formula; symmetry; functional; remark; energy of mixing from UGeO4 and USiO4 in the I41/a structure [meV/atom]
U2SiGeO8; No. 82; PBEsol+U; doubtful: it includes the strain energy of another functional's geometry; 8.396